DFT results

Formula & Space group & Case & Functional & Remark & Result \\
\hline
amorphous indium-zinc oxide (2:1 In:Zn) & - & O atom (bonded to 4 In at 2.11 to 2.30 Å), pristine structure from quench run 4 & LAK on r²SCAN geometries & such values missed their lab check; a learned potential made the glass & quadrupole coupling C_Q of ¹⁷O 4.02 MHz \\
InP (F-43m) with Ca on 3.12% of the In sites (6.1×10²⁰ cm⁻³) & - & periodic array of neutral dopants, at the undoped r2SCAN+rVV10 lattice, no spin-orbit coupling & LAK on r²SCAN geometries & the same calculation in HSE06 missed its lab check & calculated change in the band gap (undoped host with as many holes in jellium) 0.009 eV; rise of the absorption edge (undoped host with as many holes in jellium) 0.324 eV; optical effective mass (undoped host with as many holes in jellium) 0.554 m_e; unscreened plasma energy (undoped host with as many holes in jellium) 1.24 eV \\
amorphous indium-zinc oxide (5:1 In:Zn) & - & In atom (bonded to 5 O; 3.47 Å from the defect) at an O vacancy (charge 0; the missing O was bonded to 3 In and 1 Zn; nearest metals In at 2.0 Å, In at 2.2 Å, In at 2.5 Å, Zn at 3.3 Å and In at 3.5 Å) & LAK on r²SCAN geometries & such values missed their lab check, which had only other elements; a learned potential made the glass; it may ionize in a larger cell & quadrupole coupling C_Q of ¹¹⁵In 277 MHz \\
amorphous Rh35Ti65 & - & melt-quenched & PBEsol & a learned potential made the glass & density of states at the Fermi level 1.1 states/(eV atom) \\
hydroxylated (-111) surface of monoclinic HfO2 with 2.3 terminal and 2.3 bridging OH groups per nm² & - & surface Hf atom (bonded to 6 O, and to O of the adsorbate; 1.5 Å below the adsorbate-free surface's top heavy atom; one of 2 alike) beside intact adsorbed Hf(OiPr)4, θ = 0.57 nm⁻² & r²SCAN ΔSCF on r²SCAN+rVV10 geometries & its lab check passed, but had no case like this; its calibration, in a metal, may not carry over; less sure for a transition metal in a compound & core-level Hf 4f7/2 binding energy (from the vacuum level of the adsorbate-free surface, calibrated to one measured line) 21.35 eV \\
amorphous gallium-zinc oxide (1:2 Ga:Zn) & - & Zn atom (bonded to 4 O at 1.91 to 2.26 Å), pristine structure from quench run 5 & r²SCAN with semicore states & such values missed their lab check; a learned potential made the glass & quadrupole coupling C_Q of ⁶⁷Zn 34.4 MHz \\
amorphous In-Ga oxide (In:Ga = 1:2) & - & In atom (with a share of the trapped electrons; neighbours O at 2.12, 2.19 and 2.28 Å; H at 2.18 Å; nearest metal In at 2.87 Å; 2.06 Å from the defect) at an O vacancy holding one H (charge -1; as H on metal; the missing O was bonded to 1 In and 2 Ga; nearest metals Ga at 1.8 Å, In at 2.1 Å, Ga at 2.4 Å, In at 3.0 Å and Ga at 3.6 Å) & LAK ΔSCF on r²SCAN geometries & not checked against measurements; a learned potential made the glass; it may ionize in a larger cell; metals trap two of the electrons, and in HSE06 such forms are almost never as stable as charge +1; without the cell's charged background, about 0.2 eV higher per unit of positive charge & core-level In 3d binding-energy shift (relative to its element's mean in the defect-free film) -0.69 eV \\
periclase (magnesium oxide) & - & Tc_Mg defect, charge +1, spin 1, about D4h symmetry, nucleus: Mg with 6 O at 2.07 to 2.14 Å, 3.02 Å from the atom with the most spin, mean of 8 alike & HSE06 & the isotropic part lacks core polarization & principal ²⁵Mg hyperfine value (smallest in size) -0.35 MHz; principal ²⁵Mg hyperfine value (middle in size) -0.36 MHz; principal ²⁵Mg hyperfine value (largest in size) -0.84 MHz \\
Si-H scission by F⁻ (aq., Si(SiH3)3-H cluster for Si) & - & 1 explicit waters beyond the reactants, c(etchant) = 1 mol/L, associative & LC-ωPBE-D3(BJ)/SMD//B3LYP-D4 & this method missed its lab check; with so few waters the barrier may be far off & Gibbs energy barrier at 25 °C (largest rise from the reactants or any minimum reached first) 83.6 kJ/mol; log10 of the Eyring rate per bond in s⁻¹ (25 °C, 1 mol/L of etchant) -1.8 \\
the reaction Rh(Cp)* + H* → Rh* + CpH* on Rh(100) & - & - & r²SCAN+rVV10//rev-vdW-DF2 & this method puts whole depositions too far uphill & reaction energy (each species adsorbed separately) 0.29 eV \\
Al3Sc & Pm-3m & Ca on Sc's site, rich limits set by the pure elements or spontaneous vacancies, ignoring other compounds & RPBE on r²SCAN geometries & not checked against measurements & solution energy (Al-rich, Ca from bulk Ca) -0.39 eV; solution energy (Sc-rich, Ca from bulk Ca) 1.36 eV \\
4H-SiC & P63mc & As on Si's site next to interstitial H, on the quasi-cubic site of Si, net spin 0 μB at charge +2 and 1 μB at charge +1, in a metastable form at charge +2 & HISS & one charge is never the lowest (negative U); the pair isn't bound at some charges; the carrier changes its orbital on the way; one vibration describes it poorly; from an extrapolated curve; such barriers missed their lab check, and real ones can be far lower & Marcus capture barrier (electron capture at charge +2) 0.05 eV; Marcus capture barrier (hole capture at charge +1) 0.01 eV \\